When an atomically thin sheet of rhombohedral Sb$_2$Se$_2$Te (space group R3m) (2-layer-thick film) is calculated with PBE+D3(BJ), the mean nearest-neighbor separation is 2.903 Å, the thickness excluding van der Waals radii is 16.58 Å and the mean interlayer spacing ⟨d⟩ is 9.622 Å. We ran PBE+D3 on a sheet of InGaS2 (space group P-3m1) (3 layers) (remark: doubtful) and found that its CBM depth below vacuum is 4.3 eV. We ran PBEsol on the (010) surface of orthorhombic AgInSn (space group Amm2) (6.9 Å thick layer) and found that its vacuum work function is 4.2 eV. We ran SCAN on Cd substituting for In in tetragonal ordered Sc$_{0.25}$In$_{0.5}$Al$_{0.25}$N (space group P$\bar{4}$2m) (25% Cd doping) and found that its net μ$_{spin}$ per cell is 1 Bohr magnetons and its highest spin moment of any atom is 0.178 Bohr magnetons.